{"formula": "gas-phase dissociative electron attachment e⁻ + Fe(allyl)2 → Fe(allyl) + allyl⁻", "xc": "r²SCAN-D4//ωB97X-D3(BJ)", "remark": "not checked against measurements; a ground state's spin is unsure", "thermodynamic threshold energy at 0 K [eV]": 3.08}
{"formula": "EtOH adsorbed on aminated monoclinic HfO2(001), with 3.8 bridging NH2 and 3.8 bridging OH per nm²", "case": "coverage 0.95 per nm², intact", "xc": "r²SCAN+rVV10", "remark": "the surface is metastable, as it has a lower form", "surface distortion energy [eV]": 0.27, "deformation energy of the adsorbate [eV]": 0.04, "adsorbate-slab interaction energy, excluding deformation energies [eV]": -1.41, "nonlocal dispersion contribution to the adsorption energy [eV]": -0.28}
{"formula": "pristine W(110)", "case": "O atom (in C8H10O2Ru; bonded to C, and to 2 W of the surface) of reacted tricarbonyl(2,3-dimethylbutadiene)ruthenium (split into C8H10O2Ru (on W) and CO (on W)), surface coverage 0.88 nm⁻²", "xc": "PBEsol ΔSCF on r²SCAN+rVV10 geometries", "remark": "its lab check passed, but had no case like this; other products may be lower", "O 1s BE (vs. EF, one-point calibration to experiment) [eV]": 531.49}
{"formula": "clean RuAl(110)", "case": "surface Ru atom (bonded to 6 Al and 4 Ru, and to Cl of the adsorbate; 0.1 Å above the adsorbate-free surface's top heavy atom; one of 4 alike) beside intact adsorbed Si2Cl6, surface coverage 1.00 nm⁻²", "xc": "r²SCAN on r²SCAN+rVV10 geometries", "remark": "at best metastable, as a reacted form is lower", "Bader charge on Ru in the ground state [e]": -1.66, "atoms-in-molecules (AIM) charge on Ru with the core vacancy present and its charge counted [e]": -1.49}
{"formula": "monoclinic As2Se3", "sg": "P21/c", "case": "S on Se's site, on the 4e site with 2 As neighbours at a mean 2.41 Å", "xc": "DD-RSH-CAM", "remark": "a further charge may be stable", "sole stable charge state [e]": 0.00}
{"formula": "one Au atom adsorbed on a freestanding 1H-MoS2 monolayer bearing one upper-surface V_S, at 2% biaxial tension", "xc": "rev-vdW-DF2 on r²SCAN+rVV10 geometries", "remark": "not checked against measurements", "penetration barrier from above, relative to the landing site [eV]": 5.28, "ΔE‡ for upward passage through the sheet, relative to the landing site on the lower face [eV]": 3.21}
{"formula": "hexagonal Zr-Cu-Ga compound ZrCuGa", "sg": "P63/mmc", "case": "r2SCAN-relaxed structure", "xc": "r²SCAN + Boltzmann transport with a constant relaxation time", "remark": "this method missed its lab check on Hall coefficients for a constant mean free path; the lattice has imaginary phonons at 295 K in one or more functionals", "ordinary low-field Hall coefficient RH for B ∥ a at 295 K (negative for electrons) [×10⁻¹⁰ m³/C]": 0.342, "ordinary weak-field Hall coefficient at 295 K with the field along the c axis (negative for electron-like carriers) [×10⁻¹⁰ m³/C]": 5.80, "295 K ordinary Hall coeff. (low field, avg. over directions, − for electrons, + for holes) [×10⁻¹⁰ m³/C]": 2.16}
{"formula": "interstitial O2 molecule in a-InZnO with In:Zn = 5:1", "case": "void-adjacent site where it sits as triplet O2 in charge state 0, neither O bonded to a metal", "xc": "HISS", "remark": "a learned potential made the glass; not checked against measurements, and a related check on crystals missed; one site in one model", "(0/-1) charge transition level below the CBM [eV]": 0.56}
{"formula": "amorphous InGaZnO4 (cooled at 270 K/ps)", "case": "O atom (bonded to 3 In and 1 Ga at 1.84 to 2.56 Å), defect-free, quenched sample 1", "xc": "r²SCAN with semicore states", "remark": "such values missed their lab check; a learned potential made the glass", "¹⁷O quadrupolar coupling constant C_Q [MHz]": 2.66}
{"formula": "cubic Cu-Ti-Al compound Cu2TiAl", "sg": "Fm-3m", "xc": "PBEsol + Boltzmann transport with electron-phonon scattering", "remark": "the same calculation in r2SCAN missed its lab check on Hall coefficients for a constant mean free path", "low-field ordinary Hall constant at 295 K (positive if hole-like) [×10⁻¹⁰ m³/C]": -2.06, "μ_Hall (T = 295 K, e-ph scattering only) [cm²/Vs]": 13}
{"formula": "the gas-phase reaction Ir(hfac)(CO)2 + H2 → IrH(CO)2 + Hhfac", "case": "hfac: hexafluoroacetylacetonato", "xc": "transition-state theory on CCSD(T)//ωB97M-V", "remark": "not checked against measurements; the saddle lies below the separated products; oxidative addition wasn't searched", "common logarithm of the pseudo-unimolecular rate constant in s⁻¹ at 200 °C with the co-reactant at 100 Pa": -9.9, "common logarithm of the pseudo-unimolecular rate constant in s⁻¹ at 300 °C with the co-reactant at 100 Pa": -6.2, "common logarithm of the pseudo-unimolecular rate constant in s⁻¹ at 400 °C with the co-reactant at 100 Pa": -4.3}
{"formula": "elementary step SiCl2CH3* + * → SiClCH3* + Cl* on Cu(111)", "xc": "r²SCAN+rVV10//rev-vdW-DF2", "remark": "not checked against measurements", "energy of reaction with all species adsorbed separately [eV]": -0.11}
{"formula": "amorphous In-Ga mixed oxide with a molar In-to-Ga ratio of 3:1", "case": "O atom (bonded to 2 In and 1 Ga; 2.53 Å from the defect) at an O vacancy holding two H (charge 0; as two H on metals; the missing O was bonded to 1 In and 2 Ga; nearest metals Ga at 1.9 Å, Ga at 2.0 Å, In at 2.3 Å, In at 3.2 Å and Ga at 3.2 Å)", "xc": "HSE06 on r²SCAN geometries", "remark": "such values missed their lab check; a learned potential made the glass", "¹⁷O quadrupolar coupling constant C_Q [MHz]": 5.54}
{"formula": "an isolated pair of neutral Sb and W atoms", "case": "lowest electronic state found, relative to the separate atoms", "xc": "scalar-relativistic PBE0", "remark": "not checked against measurements", "E_int at R = 0.4 Å [eV]": 8256.5, "E_int at R = 0.45 Å [eV]": 5700.1, "E_int at R = 0.5 Å [eV]": 4062.5, "E_int at R = 0.6 Å [eV]": 2216.2, "E_int at R = 0.7 Å [eV]": 1268.1, "E_int at R = 0.8 Å [eV]": 746.6}
{"formula": "hexagonal tungsten carbide WC", "sg": "P-6m2", "case": "Co hopping between interstitial positions", "xc": "r²SCAN", "net atomic charge of Co from Bader analysis, lowest-energy state [e]": -0.30, "magnetic moment of the cobalt atom in the minimum-energy configuration [μB]": 0.0, "relaxation volume in the lowest-energy state [Å3]": 12.9, "d_min(Co-C) in the lowest-energy configuration [Å]": 1.83, "d_min(Co-W) in the lowest-energy configuration [Å]": 2.32}
{"formula": "the gas-phase dissociation Rh(NH2) → Rh + NH2", "xc": "r²SCAN-D4//ωB97X-D3(BJ)", "remark": "not checked against measurements; a ground state's spin is unsure; an atom's spin-orbit lowering may be too small", "BDE at 0 K [eV]": 2.57}
{"formula": "P substituting for Al at the Σ5 (310)[001] symmetric tilt grain boundary in θ-CuAl2", "case": "substituting for Al 3.5 Å from the boundary plane, one solute atom per 0.91 nm²", "xc": "r²SCAN", "remark": "not checked against measurements", "segregation energy E_seg (zero: solute substituting in bulk CuAl2, negative: bound) [eV]": -0.06}
{"formula": "antipolar orthorhombic (Pbca) HfO2 with Mn on 3.12% of the cation sites and compensating vacancies on 1.56% of the O sites", "case": "stress-free, one quasi-random Hf31MnO63 cell", "xc": "GGA-PBEsol", "remark": "not checked against measurements", "relative energy (polar Pca2_1 phase = 0) [meV per formula unit]": -13.3}
{"formula": "B-Ta2O5", "sg": "C2/c", "case": "Mg in an interstitial position (Mg_i)", "xc": "DD-RSH-CAM", "remark": "a lower state may be missing; this method missed its lab check on levels", "ZPL energy for hole capture by the +1 charge state [eV]": 5.11, "relaxation energy for hole capture in charge state +1 [eV]": 0.80, "average phonon energy ⟨ħω⟩ for hole trapping at a defect of charge +1 [meV]": 91, "lower-bound estimate of the Huang–Rhys parameter S for hole trapping in charge state +1": 8.8, "classical hole capture barrier (q = +1) [eV]": 5.77, "peak photon energy emitted if hole capture by the +1 charge state is radiative [eV]": 4.31}
{"formula": "dissociative electron attachment to gas-phase NH2OH yielding H⁻ and H2NO", "case": "parent molecule: hydroxylamine", "xc": "ωB97M-V//ωB97X-D3(BJ)", "remark": "not checked against measurements", "thermodynamic threshold energy at 0 K [eV]": 2.39}
{"formula": "cyclo[CCCH2CH2CCCHCH](ads) → CCH2CH2CCCHCHC(ads) on Ru(0001)", "xc": "rev-vdW-DF2", "TS bond distance of the cleaving C–C bond [Å]": 1.97, "rigid-slab imaginary frequency at the first-order saddle point, given as a positive number [1/cm]": 301, "transition-state net Bader charge of the adsorbate [e]": -1.19, "zero-point energy correction to the forward activation energy [eV]": -0.07}
{"formula": "rearranged fluorinated wurtzite ZnO(10-10) with surface F, after HF adsorption to a coverage of 6.0 nm⁻²", "case": "simulation cell with a 1.34 nm² cross-section parallel to the surface", "xc": "RPBE//r²SCAN+rVV10", "remark": "a rebuilt layer, which a real surface needn't reach", "ΔE_vac vs. the unmodified surface (referenced to the potential deep in the slab) [eV]": -0.39}
{"formula": "polar orthorhombic (Pca21) Hf0.5Zr0.5O2 with Gd on 6.25% of the cation sites and compensating vacancies on 1.56% of the O sites", "case": "(111) film at 0% biaxial strain, one quasi-random Hf15Zr15Gd2O63 cell", "xc": "r²SCAN+rVV10", "density ρ [g cm⁻³]": 8.202, "effective infrared-active mode frequency [1/cm]": 301}
{"formula": "atomic F adsorbed on α-cristobalite SiO2(101) with 4.9 Si-H per nm²", "case": "coverage 0.61 per nm²", "xc": "HSE06-D3//r²SCAN+rVV10", "remark": "not checked against measurements; at best metastable, as a reacted form is lower in r2SCAN+rVV10; a bond of the surface opens", "electronic adsorption energy ΔE_ads, exothermic negative [eV]": -0.70, "Ead referenced to 0.5 F2 [eV]": 0.07}